{"compound": "AlMe2Cl adsorbed on GaN(0001), with H on three in four of the top Ga atoms", "system": "coverage 0.95 per nm², intact", "method": "HSE06-D3//r2SCAN+rVV10", "remark": "not checked against measurements; the slab has an unscreened polarization field; a bond of the surface opens", "adsorption energy relative to ½ [AlMe2Cl]2 [eV]": -1.37}
{"compound": "single HF molecule interacting with a perfect freestanding hexagonal SiO₂ bilayer", "method": "HSE06-D3(BJ) on r2SCAN+rVV10 geometries", "remark": "r2SCAN+rVV10 missed its lab check on the few such cases measured", "physical adsorption energy (negative = energetically favorable) [eV]": -0.151, "energy in the potential well inside the pore with respect to the isolated gas species [eV]": -0.23}